Calculated properties

r²SCAN gives Sc2MoB6 (P6/mmm) a Sc 3d partial density of states at the Fermi level per eV per Sc atom of 0.17, a Mo 4d partial density of states at the Fermi level per eV per Mo atom of 0.53 and a B 2p partial density of states at the Fermi level per eV per B atom of 0.043.

r²SCAN gives CuScGeSe3 (Cmcm) a hole density-of-states effective mass of 2.0 mₑ, an effective valence band density of states (300 K) of 7.2e+19 cm^-3 and a valence-band separation Ev1 − Ev2 of 0.44 eV.